DFT results

With DFT-PBEsol, we obtain for Hf3Si2 in P4/mbm ((110) biaxial strain, ε = -1%) a density of states within about 0.2 eV of the Fermi level of 0.691 states/eV per atom, an energy relative to the unstrained cell of 3.103 meV/atom and a mean in-plane stress, positive in tension of -2.855 GPa.
Calculations on orthorhombic barium disilicide in Pnma with r2SCAN+D3(BJ) (remark: doubtful) yield a mean electronic relative permittivity of 10.32 and a long-wavelength refractive index (mean over directions) of 3.213.
With DFT-HSE06, we obtain for MgCu in P4/mmm a density of states within about 0.4 eV of the Fermi level of 0.240 states/eV per atom.
With DFT-PBEsol, we obtain for Mg2NiIr in Fm-3m (remark: without LO-TO splitting) a highest zone-center phonon frequency of 339 cm-1.
With DFT-PBEsol, we obtain for Ta5Ru in C2/m a density of states within about 0.2 eV of the Fermi level of 0.676 states/eV per atom, a shear modulus (Hill average) of 92.35 GPa, a Young's modulus (Hill average) of 244.5 GPa, a Poisson's ratio (Hill average) of 0.324, a longitudinal speed of sound in a polycrystal of 4.625 km/s and a transverse speed of sound in a polycrystal of 2.361 km/s.
With MS-PBEl, we obtain for TaReMoP3 in Cm (remark: doubtful: it includes the strain energy of another functional's geometry) a formation energy of -0.5 eV/atom.
Calculations on BaCoPtP2 in I-4m2 (on the lattice of BaCoNiP2) with DFT-r2SCAN yield a lowest optical phonon at the zone centre (negative if imaginary) of 91.76 cm⁻¹.
With HSEsol, we obtain for LiZrBi in P4/nmm (on the lattice of ScZrBi) a lowest optical phonon at the zone centre (negative if imaginary) of 54.33 cm⁻¹.
Calculations on Sc3GeSe2 in Immm (+3% uniaxial strain parallel to [100]) with HSE12 yield a lowest optical phonon at the zone centre (negative if imaginary) of 110.3 cm⁻¹.
With DFT-PBEsol, we obtain for Cs4GaBr5 in I4 a bulk modulus of 12 GPa.
Calculations on Sc3SbTe2 in Immm with DFT-HSE06 yield a density of states within about 0.2 eV of the Fermi level of 0.485 states/eV per atom.
With PET-OMat-S (machine-learned potential), we obtain for Sc8Si3C3 in C2 a formation energy of -0.5 eV/atom.